| compound | symmetry | case | theory | remark | result |
|---|---|---|---|---|---|
| Cd2Hg2Te3S | P1 | -2% uniaxial strain along [001] | mBEEF | - | V/N 32.5 Å3/atom |
| YbI₂ | Pnnm | +3.6% shear strain between [001] and [100] | HSE06+BSE | - | median photon energy hν for optical transitions 6.027 eV |
| Pd₉AgBi₂ | P4/mmm | - | GGA-PBEsol | - | lowest optical-branch frequency at the BZ center (negative for an imaginary mode) 53.88 1/cm |
| thoreaulite (Ta₂SnO₆) | - | -3% biaxial strain in the (010) plane | SCAN+rVV10 | - | calculated minimum direct band gap 2.367 eV |
| Pd₃SeS₅ | R3 | +2% biaxial strain in the (0001) plane, other dimensions held | HSE06+D3(BJ) | - | electronic DOS in a window of about ±0.2 eV centered on the Fermi energy 0.184 states/eV per atom |
| HfPd₈ | I4/mmm | - | vdW-DF-C09 | - | electronic DOS in a window of about ±0.2 eV centered on the Fermi energy 0.911 states/eV per atom |
| TiZr₆Bi | P3 | - | r2SCAN+D3(BJ)-ATM | - | electronic DOS in a window of about ±0.4 eV centered on the Fermi energy 1.324 states/eV per atom; ΔE vs. Pm3̄ order -5.642 meV atom⁻¹ |
| Ni₇AuIn₄ | P6̄m2 | - | TASK | - | electronic DOS in a window of about ±0.4 eV centered on the Fermi energy 0.654 states/eV per atom |
| CaIn₂Se₄ | P4̄2m | - | B3LYP | - | V/N 34.3 Å3/atom |
| C₁₄H₃₀Cl₂N₄O₈ | P1 | at 3 GPa | PBEsol+D3(BJ) | - | calculated minimum direct band gap 4.881 eV |
| ZnV₂O₆ | C2 | - | SOGGA | - | strong-absorption onset (α = 10 μm⁻¹) 2.966 eV; optical reflectivity at a wavelength of 589 nm 19.92 %; index of refraction at 589 nm 2.612; extinction coefficient at 589 nm 0.000; index of refraction at 193 nm 1.571; extinction coefficient at 193 nm 1.641 |
| YGeTaO₆ | P4₂nm | - | revPBE0 | - | calculated bandgap energy 5.11 eV |
| In3Se3S | R-3m | - | HSE06 | - | calculated bandgap energy 0.00 eV |
| monoclinic WP₂ | - | +3.38% shear strain between [010] and [100] | LAK | - | electronic DOS in a window of about ±0.2 eV centered on the Fermi energy 0.262 states/eV per atom |
| NiMnSb2O8 | Cmmm | - | r2SCAN-L | doubtful: it includes the strain energy of another functional's geometry | formation energy from the elements -1.54 eV per atom |
| MgZn₃SeTe₃ | Amm2 | - | GGA-PBEsol | - | calculated bandgap energy 0.63 eV |
| Sr₃Bi₂O₄Te₂ | R3̄m | - | DD-RSH-CAM+SOC | - | calculated minimum direct band gap 1.201 eV |
| AsCl5 | C2/m | at 0.5 GPa | HSE06+D3 | - | V/N 27.0 Å3/atom |
| SrVAlS₄ | P4/nbm | - | HSE06 | - | total magnetic moment per atom 0.29 Bohr magnetons per atom |
| W₂Ru₅Ni | Amm2 | +1% biaxial strain in the (001) plane | r²SCAN | - | V/N 13.8 Å3/atom |
| SrCu₂O₂ | I4₁/amd | +2% biaxial strain in the (001) plane, other dimensions held | r²SCAN | - | hole conductivity effective mass (directional harmonic mean) 0.848 m_e; strain-induced change in total energy 4.570 meV atom⁻¹; average in-plane normal stress (+ tensile, − compressive) 2.724 GPa |
| CuY₂PSe₂ | I4̄m2 | - | r²SCAN | - | calculated minimum direct band gap 1.392 eV |
| RuGa₂Al₆ | P6̄2m | - | MACE-MPA-0 (machine-learned potential) | without LO-TO splitting | ω_max(Γ) 298 1/cm |
| SmMnGa | P4/nmm | - | MACE-MPA-0 (machine-learned potential) | - | formation energy from the elements -0.31 eV per atom |